Computed values

LaTe (100) [Fm-3m]/Fe (100) [Im-3m] interface; r2SCAN+rVV10; work of separation 1.46 J/m²; shortest distance across 2.41 Å; contact potential -0.91 eV
P63/mmc LiO(0001) on P2/c InNbO4(010); r2SCAN+rVV10 with HSE06 band edges; valence offset (film less substrate) 2.30 eV; conduction offset (film less substrate) 1.80 eV
YInO3/Ba0.5Sr0.5Sn0.75Ge0.25O3 heterojunction on a (001) Ba0.5Sr0.5Sn0.75Ge0.25O3 substrate; a dielectric-dependent hybrid + SOC (remark: this method failed a lab check: barrier for electrons); electron barrier from the first layer into the second -2.135 eV
SrZrO3/Sr0.5Ca0.5HfO3 on LaSc0.75In0.25O3(001); a dielectric-dependent hybrid + SOC (remark: this method failed a lab check: barrier for electrons); electron barrier from the first layer into the second 0.633 eV
Ir (111)/MoS2 monolayer contact; r2SCAN+rVV10 with HSE06 band edges (remark: this method failed a lab check: a barrier's change between two contacts, against spectra); electron barrier 0.741 eV; hole barrier 1.337 eV
Mo3S4/Si (111) interface; r2SCAN with HSE06 band edges (remark: this method failed its lab check); electron barrier 0.42 eV; hole barrier 0.70 eV
In in place of Si at the interface of NiSi(212) on Si(001), 0.56×10¹⁴ per cm²; r2SCAN meta-GGA (remark: the contact is strongly strained; an idealized interface; this method failed its lab check); segregation energy (from the interior of Si) -1.36 eV; segregation energy (from the interior of NiSi) -0.83 eV
Nb3Au (100) [Pm-3n]/NbGe2 (10-11) [P6_222] interface; r2SCAN+rVV10; work of separation 3.85 J/m²; shortest distance across 2.53 Å; contact potential -0.68 eV
Mg(0001) on C(110) (diamond structure); r2SCAN+rVV10; spacing 1.65 Å
Tl (0001) deposited on LaAlO3 (10−14); r2SCAN+rVV10 with HSE06 band edges; electron barrier 1.28 eV
MgF2 (101) [P4_2/mnm]/Fe (110) [Im-3m] interface; r2SCAN+rVV10 (remark: an idealized interface; this method failed its lab check); inverse interface capacitance with relaxed ions -2.3 m²/F; added equivalent oxide thickness with relaxed ions -0.8 Å
Ta2C (0001) [P-3m1] on a ZnSnP2 (101) [I-42d] substrate; r2SCAN+rVV10 with HSE06 band edges (remark: this method failed a lab check: a barrier's change between two metals on one substrate); electron barrier 1.08 eV; hole barrier 0.64 eV
SrS2 (112) [I4/mcm] on a Ge3N4 (10-10) [P31c] substrate; r2SCAN+rVV10 with HSE06 band edges; valence offset (film less substrate) 1.20 eV; conduction offset (film less substrate) -0.25 eV
CdS/InP0.75As0.25 heterojunction on a (110) Hg0.1875Cd0.8125S substrate; HSE06 + SOC (remark: this method failed a lab check: barrier for electrons); electron barrier from the first layer into the second 0.143 eV
PdSi on Ge(001); r2SCAN with HSE06 band edges; electron barrier 0.65 eV; hole barrier 0.00 eV
AlP0.3125As0.6875/Ga0.0625Al0.9375As heterojunction on a (001) GaAs substrate; HSE06 + SOC; electron barrier from the first layer into the second 0.183 eV; hole barrier from the first layer into the second -0.144 eV; calculated first layer's gap 1.930 eV; calculated second layer's gap 1.968 eV
Fddd TiSi2(111) on P21/m HfS3(001); r2SCAN+rVV10; shortest distance across 2.31 Å; interface dipole -0.23 eV
PtSn (10-10) [P6_3/mmc]/ZrGeTe4 (010) [Cmc2_1] interface; r2SCAN+rVV10; shortest distance across 2.69 Å; interface dipole 0.08 eV
Mo3Ta on amorphous SiO2; r2SCAN meta-GGA (remark: a learned potential made the glass); effective work function 3.967 eV; work function of the parted electrode 4.026 eV
TiAl3 (112) [I4/mmm] on a Nb2O5 (100) [C2/c] substrate; r2SCAN+rVV10 with HSE06 band edges (remark: this method failed a lab check: a barrier's change between two metals on one substrate); electron barrier 0.27 eV; hole barrier 3.84 eV
V3Si on Si(001), with segregated La; r2SCAN with HSE06 band edges (remark: this method failed its lab check); electron barrier 0.35 eV; hole barrier 0.77 eV
Rh (111) deposited on bixbyite-type In2O3 (110); r2SCAN+rVV10 with HSE06 band edges; electron barrier 0.06 eV
La (0001) [P6_3/mmc] on a MnF2 (100) [P4_2/mnm] substrate; r2SCAN+rVV10 with HSE06 band edges (remark: this method failed a lab check: a barrier's change between two metals on one substrate); electron barrier 1.18 eV; hole barrier 3.63 eV
Ti3Be electrode on ZrO2; r2SCAN meta-GGA (remark: a learned potential made the glass); work function of the parted electrode 3.703 eV; unrelaxed work of separation 4.428 J/m²